Simulation summary

Task: estimate the r²SCAN+rVV10 result for In₂TeSe₄ (space group I4/m, tetragonal).
Answer: E_f -0.49 eV atom⁻¹

Q: What does HSE06 give for Li₂S (space group P4₂/mnm, tetragonal)?
A: The computed bandgap energy is 3.70 eV.

Task: estimate the r²SCAN+rVV10 result for NiMn₃O₈·4H₂O (space group P-1, triclinic).
Answer: elastic shear modulus 26 GPa and modulus of elasticity 65 GPa

When SiC (α, wurtzite, P63mc) is measured, the electron mass is 0.6 m_e.
Q: What does r2SCAN give for SiC (space group P6₃, hexagonal)?
A: The electron effective mass m* is 0.38 m₀.

Task: estimate the r²SCAN+rVV10 result for K₂Ga₆Sn₇Sb₄ (space group F-43m, cubic).
Answer: magnetization M 0.00 Bohr magnetons per atom

Q: What does r²SCAN+rVV10 give for LiCuSiS₃ (space group Cc, monoclinic)?
A: The incompressibility is 62 GPa.

Task: estimate the r²SCAN+rVV10 result for SrCa₃Se₄ (space group Pm-3m, cubic).
Answer: magnetization M 0.00 Bohr magnetons per atom

Task: estimate the r2SCAN result for ScGa₃O₆ (space group R3, rhombohedral).
Answer: incompressibility 216 GPa